When Rb₂TlScF₆ (R-3, #148) is calculated with r²SCAN shifted to the HSE06 gap, the refractive index at long wavelengths is 1.56, the electronic permittivity is 2.45, the refractive index at 589 nm is 1.58, the birefringence at long wavelengths is 0.002, the birefringence at 589 nm is 0.004 and the Abbe number is 45.

We ran r2SCAN on Sc₂Rh₅Ge (Pbam, #55) and found that its states at the Fermi level is 0.57 per eV per atom.

We ran r2SCAN on ScFe₃B₂ (P6/mmm, #191) and found that its interband ε2 (3 eV) is 12 and its interband ε2 (5 eV) is 9.1.

We ran r2SCAN on La₃Co (Cmcm, #63) and found that its states at the Fermi level is 1.22 per eV per atom.